Computed values

Calculations on LaAgO2 in R-3m, no. 166 (in the unit cell of NaLaO2) with PBEsol yield a lowest zone-center optical phonon frequency (negative if imaginary) of -39.24 cm-1.
Calculations on TiCaO3 in R3m, no. 160 (in the unit cell of SrTiO3) with PBEsol yield a lowest zone-center optical phonon frequency (negative if imaginary) of -44.68 cm-1.
Calculations on NbYO4 in P2_1/c, no. 14 with PET-OMat-S (machine-learned potential) yield a lowest zone-center optical phonon frequency (negative if imaginary) of -153.6 cm-1.
With PET-OMat-S (machine-learned potential), we obtain for Au5Pd3 in I4/mmm, no. 139 a lowest zone-center optical phonon frequency (negative if imaginary) of 59.86 cm-1.
With EAM (force field), we obtain for B2 MoW in Pm-3m, no. 221 ((001)-plane biaxial strain: +1.5%) a lowest zone-center optical phonon frequency (negative if imaginary) of 184.1 cm-1.
Calculations on Ge2SSe in P4/mmm, no. 123 with PET-OMat-S (machine-learned potential) yield a lowest zone-center optical phonon frequency (negative if imaginary) of -140.4 cm-1.
With PBE, we obtain for In2AlSbAs2 in I-4m2 a lowest zone-center optical phonon frequency (negative if imaginary) of 40.94 cm-1.
Calculations on Al4GaAs5 in Imm2, no. 44 (ε_[001] = +1%, uniaxial) with LDA yield a lowest zone-center optical phonon frequency (negative if imaginary) of 66.81 cm-1, an average electronic part of the relative permittivity of 10.22 and a zero-frequency electronic refractive index (directional average) of 3.197.
With MACE-MPA-0 (machine-learned potential), we obtain for NaCl-type CsF ((001)-plane biaxial strain: +3%) a lowest zone-center optical phonon frequency (negative if imaginary) of 69.58 cm-1.
Calculations on full-Heusler NbFe2Al in Fm-3m (-1.5% biaxial strain in the (001) plane) with PBE yield a lowest zone-center optical phonon frequency (negative if imaginary) of 232.2 cm-1.
Calculations on wurtzite SiGe in P63mc (+1.2% uniaxial strain along [11-20]) with GFN1-xTB (tight binding) yield a lowest zone-center optical phonon frequency (negative if imaginary) of 62.61 cm-1.
With rev-vdW-DF2, we obtain for TaTe2 in P6_3/mmc, no. 194 a lowest zone-center optical phonon frequency (negative if imaginary) of 15.13 cm-1.